formula, symmetry, system, theory, remark, result
CH3OH adsorbed on Ru(0001) precovered with 1.3 PhEt per nm², -, "1.59 nm² cell, PhEt: ethylbenzene", optB88-vdW//rev-vdW-DF2, the same calculation in rev-vdW-DF2 missed its lab check on clean surfaces; the clean surface's cell may differ in width, ΔE_ads relative to the clean surface (positive = weaker adsorption) 0.13 eV
amorphous InGaZnO4 (cooled at 270 K/ps), -, "In atom (bonded to 6 O at 2.06 to 2.49 Å), defect-free, quenched sample 5", r²SCAN with semicore states, "such values missed their lab check, which had only other elements; a learned potential made the glass", C_Q (e²qQ/h) of ¹¹⁵In -247 MHz
"polar orthorhombic ZrO2 whose cation sites are 6.25% Y and 3.12% Ce, with 1.56% of the O sites vacant to compensate", -, "stress-free, one quasi-random Zr29Y2CeO63 cell", r2SCAN, -, lattice parameter a 5.300 Å; lattice parameter b 5.100 Å; unit-cell dimension along the c axis 5.136 Å
zinc-blende GeSi, F-43m, "Pd on Si's site, ordered model, neutral", r2SCAN, "rough, as its electronic state depends on the k-points; rough, as an atom is too loosely held to be harmonic", smallest eigenvalue of the on-site force-constant matrix of Pd 8.5 eV/Å²; on-site force constant of Pd along the intermediate principal axis 9.2 eV/Å²; maximum principal value of the onsite force-constant tensor Φii of the palladium atom 14.4 eV/Å²
bare Cu2O(111), -, "ordered monolayer of the amine C8H19N (R-NH2 → RNH2*, R = octyl), 4.84 molecules per nm², 3 per cell", optB88-vdW on rev-vdW-DF2 geometries, not checked against measurements; a non-stoichiometric surface may be more stable; not every molecule is bonded to the surface; includes a rearrangement of the surface, "per-molecule reaction energy ΔEr (from the uncoated surface and gaseous reactant, ΔEr < 0 favorable) -2.20 eV"
niobium trialuminide(112) slab, I4/mmm, axes: 3.8 × 3.8 × 8.6 Å, rev-vdW-DF2, not checked against measurements, E_surf 1.85 J/m^2
Mo on Hf's site in free-standing monolayer 1T-HfS2, -, -, r²SCAN+rVV10, not checked against measurements, formation energy when neutral (from bcc Mo and hcp Hf) 4.07 eV
O vacancy near an interface of the Hf0.5Zr0.5O2/SiO2/Si(001) stack, -, "0.1 Å into the amorphous Hf0.5Zr0.5O2 from interface 3, the second interface of SiO2 with Hf0.5Zr0.5O2, at a site bonded to 1 Si + 1 Zr", HSE06, one site in one model; a lower structure may be missing; this method missed its lab check, effective correlation energy U_eff at charge state +1 -1.63 eV